Calculated properties

r2SCAN on HSE06 geometries predicts that vanadium (V, which isn't a vacancy) on Ga's site in InGaZnO4 (space group P2/m) (Ga and Zn ordered in rows, charge 0, spin 1, about Cs symmetry, nucleus: V with 5 O at 1.89 to 2.14 Å, part of the defect and with the most spin) (remark: not checked against measurements) has an eQV_zz/h (⁵¹V) of 7.51 MHz.